Computed values

With HSE, we obtain for cubic Y₃InO₆ [No. 206] a magnetic moment of 0.00 μB per atom.
Calculations on tetragonal PrIn₂Bi(110) surface [No. 123] with r²SCAN yield a surface energy of 0.59 J/m².
Calculations on orthorhombic Ta₄Ga₂N [No. 55] with r²SCAN yield a density of 13.49 g/cm³, an energy above competing phases of 112 meV/atom, a cohesive energy of 6.58 eV/atom and a states at Fermi level of 0.32 per eV per atom.
Calculations on orthorhombic Sr₃Bi₂Se₆ [No. 63] with r²SCAN yield a bulk modulus of 46 GPa.
With r²SCAN, we obtain for the (121) surface of LaNi3B [Imma] (no spin) a work function of 3.73 eV.
With r²SCAN, we obtain for orthorhombic ZnInAsSe [No. 29] a bulk modulus of 59 GPa.
Calculations on monoclinic Mn₆Fe₇ [No. 12] with r²SCAN yield a magnetic moment of 0.00 μB per atom.
Calculations on orthorhombic NaGaCl₄ [No. 19] with r²SCAN yield a magnetic moment of 0.00 μB per atom.
With HSE, we obtain for CuIn2AsSe2 [I-4m2] a calculated least direct gap of 0.52 eV and a calculated band gap with spin-orbit coupling of 0.43 eV.
Calculations on tetragonal La₆Sn₃O₂(001) surface [No. 139] with r²SCAN yield an adsorption energy of whole NH3 in r2SCAN of -0.82 eV.
With r²SCAN, we obtain for hexagonal TmAgPb(202̄1) surface [No. 189] a surface energy of 0.96 J/m².
With r²SCAN, we obtain for cubic BaSrZnWO₆(100) surface [No. 216] a surface energy of 1.09 J/m².
With r²SCAN, we obtain for GdCu2 [P6/mmm] a bulk modulus of 84 GPa.
Calculations on Sc5O6 [C2/m] with r2SCAN+rVV10 yield a volume of 11.5 Å³ per atom.
With r²SCAN, we obtain for Sc3ZrO [P4/mmm] a magnetic moment of 0.00 μB per atom.
With r²SCAN, we obtain for the (100) surface of Dy6TmS8 [Fm-3m] (remark: on the DyS side of (100), next to Dy) a barrier to splitting adsorbed NH3 in r2SCAN of 1.47 eV, a barrier to splitting gaseous NH3 in r2SCAN of 0.60 eV, an energy of NH3's fragments side by side in r2SCAN of -0.98 eV and a transition-state energy for splitting NH3 in r2SCAN of 0.602 eV.
With r²SCAN, we obtain for trigonal SrCaLa₈Si₆O₂₆(0001) surface [No. 143] (remark: may be polar) a surface energy of 1.66 J/m².
Calculations on tetragonal ordered Cd₀.₈Zn₀.₂S(100) surface [No. 119] with r2SCAN+rVV10 yield a surface energy of 0.59 J/m².
Calculations on Pt with r²SCAN yield a formation energy of 0.00 eV per atom.
Calculations on Mg4Ag3Sn [R-3m] with r²SCAN yield a bulk modulus of 62 GPa.
Calculations on monoclinic CuCrAs₂S₆ [No. 5] with r2SCAN+rVV10 yield a shear modulus of 18 GPa and a Young's modulus of 45 GPa.
Calculations on interstitial P in Cu2HgSiTe3S [Cm] with r2SCAN+rVV10, against HSE06's band edges yield a defect's donor level, below the conduction-band bottom of 0.25 eV and a defect's deepest level, from the nearer band edge of 0.25 eV.
With r²SCAN, we obtain for the (11-2) surface of Cu5GeO4 [P21/c] (remark: perhaps lowered by a distortion) a surface energy of 0.57 J/m².
With DD-r2SCANH with spin-orbit coupling, we obtain for AgCuS [Pnma] an excess of the least direct gap over the band gap by DD-r2SCANH of 0.00 eV.